First-principles data

Task: estimate the hybrid DFT (HSE06) result for a Br atom occupying an O lattice site in YAG (yttrium aluminium garnet).
Answer: shortest Br–O bond length, q = +5 1.74 Å, magnitude of the Br displacement from its lattice site for defect charge +5 1.09 Å, shortest Br–O bond length, q = +3 1.82 Å, magnitude of the Br displacement from its lattice site for defect charge +3 0.81 Å, shortest Br–Al bond length, q = +2 2.48 Å and magnitude of the Br displacement from its lattice site for defect charge +2 0.58 Å